When Co1 Ni4 Pt3 [C2] is calculated with MACE-MPA-0 (machine-learned potential), the volume is 13 Å³ per atom. When Al3 Cu2 Pt1 Zr3 [P-62m] is calculated with r2SCAN, the volume is 17 Å³ per atom. When Mo1 Nb8 V2 [C2/m] is calculated with r2SCAN+D3(BJ), the volume is 17 Å³ per atom. We ran BEEF-vdW on Ca4 Ge4 In1 Sn1 [P4/m] and found that its volume is 25 Å³ per atom. When Na2CdSiS4 [I-42m] is calculated with HSE06, the volume is 21 Å³ per atom. We ran PET-OMat-S (machine-learned potential) on Ti2W2Ru6CoNi5 [I-42m] and found that its volume is 13 Å³ per atom. When Hg8 S3 Se6 Te3 Zn4 [Cm] is calculated with PBEsol, the volume is 27 Å³ per atom. When Mo1 Se4 Ti1 [C2/m] is calculated with r2SCAN+D3(BJ), the volume is 21 Å³ per atom. We ran PBEsol on As1 Nb1 O1 Y1 [P4/nmm] and found that its volume is 17 Å³ per atom. We ran r2SCAN on Au3 In2 Pd4 [C2/m] and found that its volume is 17 Å³ per atom. We ran r2SCAN on Ba1 Fe1 P1 [P4/nmm] and found that its volume is 25 Å³ per atom. We ran r2SCAN+rVV10 on Ag1 Cr1 Te2 [R-3m] and found that its volume is 28 Å³ per atom.